DFT results

## amorphous indium zinc oxide with an atomic In:Zn ratio of 1:2, H atom (neighbours Zn at 1.78 Å (which has 3 O), In at 1.86 Å (3 O); nearest O at 2.53 and 2.60 Å) at an O vacancy with two H 4.1 and 4.2 Å away (charge 0; as two H on metals; the missing O was bonded to 4 In; the metals nearest to the vacant site are In at 2.3 Å, In at 2.6 Å, In at 2.6 Å, In at 2.8 Å and Zn at 3.0 Å)
HSE06 on r2SCAN geometries results
remark: such values missed their lab check, which had only other elements; a learned potential made the glass
quadrupole coupling C_Q of ²H: 0.045 MHz
field-gradient asymmetry η: 0.79

## a-In–Ga–Zn–O with cation ratio In:Ga:Zn = 3:1:1, H atom (neighbours In at 1.86 Å (which has 5 O), In at 1.93 Å (5 O); nearest O at 2.51 and 2.52 Å) at interstitial H (charge -1; as H on metal; nearest metals In at 1.9 Å, In at 1.9 Å, Ga at 3.2 Å, Ga at 3.3 Å and Ga at 3.3 Å)
r2SCAN meta-GGA results
remark: such values missed their lab check, which had only other elements; a learned potential made the glass; usually not the lowest form at this charge
quadrupole coupling C_Q of ²H: 0.046 MHz
field-gradient asymmetry η: 0.58

## amorphous indium zinc oxide with an atomic In:Zn ratio of 1:5, H atom (neighbours Zn at 1.80 Å (which has 3 O), Zn at 1.81 Å (3 O), Zn at 1.89 Å (3 O); nearest O at 2.76 and 2.81 Å) at an O vacancy holding two H (charge +2; as one H on metal and a hydroxyl; the missing O was bonded to 4 Zn; nearest metals Zn at 1.7 Å, Zn at 2.0 Å, Zn at 2.2 Å, Zn at 2.6 Å and In at 3.1 Å)
LAK on r2SCAN geometries results
remark: such values missed their lab check, which had only other elements; a learned potential made the glass; includes a lasting rearrangement of the glass
quadrupole coupling C_Q of ²H: -0.032 MHz
field-gradient asymmetry η: 0.33

## low-density non-crystalline InGaZnO4 (mass density 4.75 g/cm³), H atom (of a hydroxyl; nearest O at 0.972 and 2.22 Å; its O has Zn at 1.93 Å (which has 4 O), In at 2.06 Å (5 O)) at interstitial H (charge -1; as a hydroxyl; nearest metals In at 2.5 Å, Zn at 2.7 Å, Zn at 2.7 Å, In at 3.6 Å and Ga at 3.6 Å)
LAK on r2SCAN geometries results
remark: such values missed their lab check, which had only other elements; a learned potential made the glass; metals trap two of the electrons, and in HSE06 such forms are almost never as stable as charge +1
quadrupole coupling C_Q of ²H: 0.275 MHz
field-gradient asymmetry η: 0.06

## amorphous indium zinc oxide with an atomic In:Zn ratio of 1:3, H atom (neighbours Zn at 1.63 Å (which has 3 O), Zn at 1.66 Å (3 O); nearest O at 2.32 and 2.59 Å) at an O vacancy with one H 3.4 Å away (charge -1; as H on metal; the missing O was bonded to 4 Zn; the metals nearest to the vacant site are In at 1.8 Å, Zn at 1.9 Å, Zn at 1.9 Å, Zn at 2.7 Å and Zn at 3.1 Å)
HSE06 on r2SCAN geometries results
remark: such values missed their lab check, which had only other elements; a learned potential made the glass; it may ionize in a larger cell; metals trap two of the electrons, and in HSE06 such forms are almost never as stable as charge +1
quadrupole coupling C_Q of ²H: 0.076 MHz
field-gradient asymmetry η: 0.46

## amorphous In-Ga oxide (In:Ga = 1:5), H atom (neighbours Ga at 1.53 Å (which has 3 O), In at 2.19 Å (5 O); nearest O at 2.43 and 2.66 Å) at interstitial H (charge -1; as H on metal; nearest metals Ga at 1.5 Å, In at 2.2 Å, Ga at 2.7 Å, Ga at 3.1 Å and Ga at 3.2 Å)
r2SCAN meta-GGA results
remark: such values missed their lab check, which had only other elements; a learned potential made the glass; usually not the lowest form at this charge
quadrupole coupling C_Q of ²H: 0.093 MHz
field-gradient asymmetry η: 0.18

## amorphous In-Ga-Zn oxide (In:Ga:Zn = 10:1:1), H atom (neighbours In at 1.87 Å (which has 4 O), In at 2.00 Å (4 O); nearest O at 2.88 and 2.88 Å) at an O vacancy holding one H (charge +1; as H on metal; the missing O was bonded to 3 In and 1 Zn; nearest metals In at 2.2 Å, In at 2.3 Å, Zn at 2.7 Å, In at 2.7 Å and Zn at 3.6 Å)
r2SCAN meta-GGA results
remark: such values missed their lab check, which had only other elements; a learned potential made the glass
quadrupole coupling C_Q of ²H: 0.058 MHz
field-gradient asymmetry η: 0.16

## a-In–Ga–Zn–O with cation ratio In:Ga:Zn = 2:3:1, H atom (neighbours Ga at 1.74 Å (which has 4 O), In at 1.92 Å (5 O); nearest O at 2.59 and 2.65 Å) at an O vacancy holding one H (charge +1; as H on metal; the missing O was bonded to 2 In and 2 Ga; nearest metals In at 2.1 Å, Ga at 2.2 Å, Ga at 2.4 Å, In at 2.5 Å and Zn at 2.9 Å)
LAK on r2SCAN geometries results
remark: such values missed their lab check, which had only other elements; a learned potential made the glass
quadrupole coupling C_Q of ²H: 0.049 MHz
field-gradient asymmetry η: 0.53

## amorphous indium gallium oxide with an atomic In:Ga ratio of 1:2, H atom (of a hydroxyl; nearest O at 0.971 and 2.31 Å; its O has Ga at 1.92 Å (which has 5 O), In at 2.10 Å (5 O)) at interstitial H (charge +1; as a hydroxyl; nearest metals Ga at 2.4 Å, In at 2.6 Å, Ga at 3.1 Å, Ga at 3.2 Å and In at 3.2 Å)
r2SCAN meta-GGA results
remark: such values missed their lab check, which had only other elements; a learned potential made the glass; includes a lasting rearrangement of the glass
quadrupole coupling C_Q of ²H: 0.277 MHz
field-gradient asymmetry η: 0.11

## amorphous indium gallium oxide with an atomic In:Ga ratio of 1:1, H atom (neighbours In at 1.85 Å (which has 5 O), In at 2.12 Å (5 O); nearest O at 2.53 and 2.74 Å; H at 2.28 Å) at an O vacancy holding two H (charge 0; as two H on metals; the missing O was bonded to 3 Ga; nearest metals Ga at 1.6 Å, Ga at 2.1 Å, Ga at 2.4 Å, In at 3.3 Å and Ga at 3.4 Å)
r2SCAN meta-GGA results
remark: such values missed their lab check, which had only other elements; a learned potential made the glass; includes a lasting rearrangement of the glass
quadrupole coupling C_Q of ²H: 0.035 MHz
field-gradient asymmetry η: 0.69